Q: What does r2SCAN+rVV10 give for the etch step (*Si)(*SiH)2Si• + HCl(g) → (*Si)(*SiH)2SiCl + H(g) (the dangling bond taking Cl from HCl) on H-covered Si(110) with one adatom bound to each topmost Si (cell area 1.25 nm²) (remark: its k-points omit Γ, so the gap may be too wide)?
A: The highest occupied orbital energy of the initial slab on the absolute vacuum scale is -5.07 eV, the vacuum-referenced lowest unoccupied eigenvalue of the slab prior to the step is -3.86 eV, the highest occupied energy level of the slab relative to vacuum after the reaction step and removal of any gaseous product is -5.47 eV and the bottom of the slab's unoccupied states relative to vacuum at the end of the step, with any evolved gas removed is -3.39 eV.

Q: What does rev-vdW-DF2 give for O penetration into RuAl(110) (Al/Ru termination) (5.3 at./nm² of adsorbed O (4 per simulation cell), weakest-bound atom migrating from the shallower (≤ 2.15 Å) to the deeper (2.15–4.3 Å) subsurface region, most stable site in each, others as surface spectators) (remark: not checked against measurements)?
A: The energy barrier for the entire pathway, neglecting zero-point vibrational energy is 1.73 eV, the change in the energy barrier on including zero-point energy is -0.01 eV and the pre-exp. factor (300 °C) is 4.9e+12 s⁻¹.

Task: estimate the rev-vdW-DF2 result for Al(N(CH3)2)(acac) adsorbed on Al-terminated Ni2Al3(10-11) (acac: acetylacetonate).
Answer: minimum adsorbate–surface Al–Ni distance 2.48 Å, shortest aluminum-aluminum bond from adsorbate to surface 2.61 Å, minimum adsorbate–surface C–Al distance 2.16 Å, minimum adsorbate–surface O–Al distance 1.91 Å, minimum adsorbate–surface N–Al distance 2.11 Å and longest intra-adsorbate C-C bond length 1.52 Å

Q: What does r2SCAN ΔSCF on r2SCAN+rVV10 geometries give for a surface Si atom (bonded to 3 N, and to O of the adsorbate; 0.3 Å above the adsorbate-free surface's top heavy atom) beside intact adsorbed EtOH on bare β-Si3N4(10-10) (coverage 0.76 per nm²) (remark: its lab check passed, but had no case like this; a bond of the surface opens)?
A: The binding energy Eb of the silicon 2p3/2 level with respect to the vacuum level of the surface without adsorbates (calibrated to one measured line) is 108.39 eV, the XPS chemical shift of Si 2p3/2 from the substrate component is 1.00 eV, the initial-state contribution to the Si 2p3/2 core-level shift relative to the substrate peak is 0.78 eV and the screening component of the substrate-referenced silicon 2p3/2 binding-energy shift is 0.22 eV.

Q: What does DD-r2SCAN give for an As substitutional on N in AlN (total magnetization (μB): 2 for q = +2, 1 for q = +1) (remark: the spin is unsure)?
A: The (+2/+1) level relative to the valence band maximum is 1.03 eV and the (+2/+1) level's depth below the conduction band minimum is 5.62 eV.

Task: estimate the RPBE//rev-vdW-DF2 result for the decomposition of surface-bound SiH(CH3)3 to surface-bound Si(CH3)3 and H on Ru(0001) with 5.9 coadsorbed Cl atoms per nm² (supercell area of 1.02 nm²) (remark: the clean surface's value is doubtful; it binds differently on the clean surface).
Answer: difference in gas-referenced transition-state energy between the covered and clean surfaces (covered − clean) 0.74 eV

Task: estimate the RPBE-D3//r2SCAN+rVV10 result for CoCp(CO)2 adsorbed on bare hexagonal La2O3(0001) (undissociated, 0.83 molecules/nm²) (remark: not checked against measurements).
Answer: binding energy to the surface (negative if bound) -0.46 eV

Task: estimate the r2SCAN+rVV10 result for the reaction Ge-O-H* + ZrCl4 → Ge-O-ZrCl3* + HCl (next cycle's ligand exchange; following O-H* + GeCl4 → O-GeCl3* + HCl and then O-GeCl3* + H2O → O-GeCl2(OH)* + HCl and then O-GeCl2(OH)* + H2O → O-GeCl(OH)2* + HCl and then O-GeCl(OH)2* + H2O → O-Ge(OH)3* + HCl; the grafted Ge is bonded to one O of the surface) on (101) surface of α-cristobalite SiO2 with 4.9 Q³ silanols per nm² (cell area 1.63 nm²) (remark: charges from the smooth valence density).
Answer: atoms-in-molecules (Bader) charge on the reacting oxygen in the activated complex -1.27 e, atoms-in-molecules (Bader) charge on the reacting hydrogen in the activated complex 0.50 e, atoms-in-molecules (Bader) charge on the reacting zirconium in the activated complex 2.49 e and atoms-in-molecules (Bader) charge on the reacting chlorine in the activated complex -0.49 e

Task: estimate the r2SCAN with HSE06 band edges + a hydrogenic model with r2SCAN's band mass result for Li in an interstitial position in InAl3P4 in P-43m, cubic (ordered alloy) (remark: a lower state may be missing; the host's gap may be too narrow).
Answer: (+1/0) level relative to the valence band maximum 2.32 eV and donor ionization energy (+1/0) 0.08 eV

Q: What does PBEsol on HSE06 geometries give for a N substitutional on O neighboring an Y substitutional on Ti in anatase TiO2 in I4_1/amd, tetragonal (spin-1/2 center with charge +1, near-Cs symmetry)?
A: The sum of N atomic spin populations is 0.61 electrons, the sum of O atomic spin populations is 0.39 electrons, the sum of Ti atomic spin populations is -0.01 electrons and the sum of Y atomic spin populations is 0.01 electrons.

Q: What does r2SCAN give for a Ga atom (with a share of the trapped electrons; neighbours O at 1.89, 1.89 and 1.93 Å; H at 2.02 Å; nearest metal In at 2.70 Å; 1.59 Å from the defect) at an O vacancy holding one H (charge -1; as H on metal; the missing O was bonded to 1 In and 2 Ga; nearest metals Ga at 1.6 Å, Ga at 2.0 Å, In at 2.2 Å, Ga at 3.3 Å and Ga at 3.3 Å) in amorphous In-Ga oxide (In:Ga = 1:5) (remark: a learned potential made the glass; metals trap two of the electrons, and in HSE06 such forms are almost never as stable as charge +1)?
A: The additional s electron count in the atom's sphere compared with its defect-free value is 0.11.

Task: estimate the rev-vdW-DF2 result for IrOCp adsorbed on Ir(100) (remark: an adsorbate's ring lies on the surface, and has nearly left its metal; some starts fell apart, so it may be short-lived).
Answer: net Bader charge of the adsorbate -0.20 e, change in work function due to adsorption of one adsorbate per 1.19 nm² -0.52 eV and ω_max of the adsorbate (harmonic) 3045 cm-1

Task: estimate the r2SCAN+rVV10 result for a C atom (bonded to 3 H and C) of intact adsorbed EtSH on amorphous Ta2O5 surface at a coverage of 4.7 OH per nm² (adsorbate coverage of 0.79 per nm²) (remark: one small patch, and a learned potential made the glass; the surface is metastable, as it has a lower form).
Answer: C–H bond length 1.09 Å, carbon–carbon bond length 1.52 Å and height relative to the topmost heavy atom of the surface before adsorption -1.3 Å

Task: estimate the rev-vdW-DF2 result for the band of the antisymmetric Hf-O stretch of OH bonded to two Hf (one mode per cell) at the reacting site after the step O-H* + O-MoO2Cl* → (O)2MoO2* + HCl (earlier: MoO2Cl2 binds at O-H and loses Cl as HCl) on hydroxylated (001) surface of monoclinic HfO2 with 7.6 bridging OH groups per nm² (1.1 nm² surface cell) (remark: such values missed their lab check in r2SCAN+rVV10; the product may have lower forms; less sure, as it couples to atoms that were held).
Answer: vibrational frequency in the harmonic approximation 593 cm-1

Q: What does rev-vdW-DF2 give for RhCl(PF3)2* → Rh(PF3)2* + Cl* on Rh(211) precovered with 7.3 CO/nm² (supercell area of 1.78 nm²) (remark: this method missed its lab check on clean surfaces' barriers; the clean surface's value is doubtful)?
A: The difference in gas-referenced transition-state energy between the covered and clean surfaces (covered − clean) is 1.16 eV.

Task: estimate the rev-vdW-DF2 result for the surface reaction AlCl3* → AlCl2* + Cl* on the (110) face of NiAl with mixed Al–Ni termination and 2.4 preadsorbed OCH(CH3)CH2N(CH3)2 per nm² (1.64 nm² cell, dmap: 1-dimethylamino-2-propoxide) (remark: this method missed its lab check on clean surfaces' barriers; the layer has a lower arrangement that the search missed; the saddle has no imaginary mode on a rigid slab; the layer rearranges into a higher form than its reference, and a lower one may exist).
Answer: transition-state energy relative to the adsorbed reactant 0.07 eV

Task: estimate the rev-vdW-DF2 result for the elementary step Si3H8* → SiH3SiH2* + SiH3* on CoSi(100) (Co/Si termination) precovered with 8.5 Cl per nm² (supercell area of 1.17 nm²) (remark: this method missed its lab check on clean surfaces' barriers; the surface itself rearranges; it may split as it lands; no saddle, and the path may rise further).
Answer: proposed-path barrier height above the adsorbed initial state 2.71 eV

Task: estimate the PBEsol result for the band of the antisymmetric C-H stretch of CH3 bonded to N (the 2nd highest in wavenumber of 3 such; 3 modes per cell) at the reacting site after the step Si-H* + Hf(NMe2)4 → Si-Hf(NMe2)3* + HNMe2 on 4H-SiC(0001), with one H on each top Si atom (1.0 nm² cell) (remark: the product may have lower forms).
Answer: avg. bond length (stretching bonds) 1.107 Å

Task: estimate the DD-RSH-CAM result for a K substitutional on Al in Ga3AlP4 in P-43m, cubic (ordered alloy).
Answer: shortest K–P bond length, q = +1 2.82 Å, Δr(K) from the lattice site, q = +1 0.75 Å, shortest K–P bond length, q = -1 2.70 Å, Δr(K) from the lattice site, q = -1 0.65 Å, shortest K–P bond length, q = -2 2.81 Å and Δr(K) from the lattice site, q = -2 0.73 Å

Q: What does ωB97M-V/SMD//B3LYP-D4 give for the first transition state in the aqueous cleavage of the Si-N bond of SiH(OH)2-NHSiH3 (a cluster model of silicon nitride) by HO2⁻ (keeping its O-O bond) (3 further explicit waters, etchant at 1 mol/L, associative path; at this point: Si-O forms)?
A: The bond order (Wiberg) of the Si–N linkage to the departing fragment is 0.78, the IAO partial charge of the central Si is 1.61 e, the charge of the departing N atom in the intrinsic atomic orbital basis is -1.19 e and the Wiberg bond index of the forming Si–O bond is 0.15.

Task: estimate the HSE06 result for Mo on Al's site in alpha-Al2O3 in R-3c (charge +1, spin 1, about C1 symmetry, nucleus: O with 3 Al at 1.85 to 2.01 Å and 1 Mo at 1.99 Å, 1.99 Å from the atom with the most spin).
Answer: isotropic ¹⁷O HFCC -0.47 MHz, ¹⁷O dipolar hyperfine coupling T (A∥ = a_iso + 2T) 3.28 MHz, quadrupolar coupling constant χ of oxygen-17 2.15 MHz, electric field gradient asymmetry parameter 0.77, Voronoi spin population of the atom 0.093 electrons and p-projected spin magnetization within the atom's PAW sphere 0.040 electrons

Task: estimate the r2SCAN+rVV10 on r2SCAN geometries result for an extra Ir atom in amorphous SiOₓ with x = 1.75 (charge q = +1, EF − E_VBM = Eg/2, mean of the per-cell minimum-energy sites) (remark: not checked against measurements; the glass is a bond-switching model).
Answer: E_sol vs. bulk Ir 3.17 eV and solution energy relative to an isolated Ir atom -4.41 eV

Task: estimate the HSE06 result for a Co substitutional on Zn in ZnTe (total magnetization (μB): 3 for q = 0, 2 for q = -1) (remark: from an extrapolated curve; such barriers missed their lab check, and real ones can be far lower).
Answer: electron capture barrier Eb (classical, CCD, initial charge state q = 0) 0.40 eV

Task: estimate the r2SCAN with a full core hole result for an O atom (neighbours Zn at 1.96 Å (which has 4 O), Zn at 2.00 Å (4 O), Zn at 2.04 Å (4 O), In at 2.30 Å (6 O)) in amorphous indium-zinc oxide (1:2 In:Zn) (sample 2, generated by quenching, no defect introduced, smeared by 1 eV, energy axis anchored to the peak position measured for ZnO) (remark: not checked against measurements; a learned potential made the glass).
Answer: O K-edge absorption cross section at the 1st of 4 peaks 1.08 Mb, σ_peak (O K-edge, 2nd of 4 peaks) 1.00 Mb, O K-edge NEXAFS cross section at the 3rd of 4 maxima 0.47 Mb and photoabsorption cross-section σ at O K-edge peak 4 of 4 0.39 Mb